| compound | symmetry | system | theory | remark | result |
|---|---|---|---|---|---|
| MgCd2S3 | Cm | neutral Cd vacancy (site 2 of 4), 36-atom cell | GGA-PBEsol | doubtful: the moment doesn't fit the electron count, so bands are partly filled on this k-mesh | total magnetic moment per cell 1.423 Bohr magnetons; largest on-site spin moment 0.223 Bohr magnetons |
| Sn3Br2I4 | P-3m1 | neutral Li interstitial, 36-atom cell | optB86b-vdW | doubtful | total magnetic moment per cell 0.004 Bohr magnetons; largest on-site spin moment 0.001 Bohr magnetons |
| GaSH | P1, no. 1 | P_{S} (site 1 of 2), on 1 of 8 sublattice sites | LDA | doubtful: the moment doesn't fit the electron count, so bands are partly filled on this k-mesh | total magnetic moment per cell 0.886 Bohr magnetons; largest on-site spin moment 0.164 Bohr magnetons |
| trisodium bismuthide | P-3c1, no. 165 | Si_{Bi}, on 1 of 6 sublattice sites | SCAN+rVV10 | - | total magnetic moment per cell 1 Bohr magnetons |
| LiLa2FeO6 | R-3 | Ag substituting for Li, 1 in 4 | vdW-DF-cx | not the ground state | total magnetic moment per cell 12 Bohr magnetons; largest on-site spin moment 2.317 Bohr magnetons |
| PbN3Cl | P2_1/m, no. 11 | S_{Cl}, on 1 of 6 sublattice sites | r2SCAN+rVV10 | doubtful: the moment doesn't fit the electron count, so bands are partly filled on this k-mesh | total magnetic moment per cell 0.750 Bohr magnetons; largest on-site spin moment 0.285 Bohr magnetons |
| ScBi2S4Br | C2/m, no. 12 | neutral V_{Bi}, periodic cell with 48 atoms | r²SCAN | - | total magnetic moment per cell 1 Bohr magnetons |
| Sr2Hf3S8 | C2/m, no. 12 | P_{S} (site 2 of 3), on 1 of 16 sublattice sites | GGA-PBEsol | - | total magnetic moment per cell 1 Bohr magnetons; largest on-site spin moment 0.436 Bohr magnetons |
| Mo2Se3Te | R3m | neutral Mo-on-Te antisite, 24-atom cell | rev-vdW-DF2 | - | total magnetic moment per cell 2.001 Bohr magnetons; largest on-site spin moment 1.259 Bohr magnetons |
| In2SnBr2I2 | P-1, no. 2 | neutral Sn_{In}, periodic cell with 35 atoms | r²SCAN | doubtful | total magnetic moment per cell 0.221 Bohr magnetons; largest on-site spin moment 0.029 Bohr magnetons |
| zinc metasilicate | Ibam, no. 72 | As_{Zn}, on 1 of 8 sublattice sites | r²SCAN | - | total magnetic moment per cell 1 Bohr magnetons; largest on-site spin moment 0.397 Bohr magnetons |
| K2P3 | Fmmm, no. 69 | neutral V_{P} (4-fold site), periodic cell with 30 atoms | r2SCAN+D3(BJ)-ATM | - | total magnetic moment per cell 1 Bohr magnetons; largest on-site spin moment 0.145 Bohr magnetons |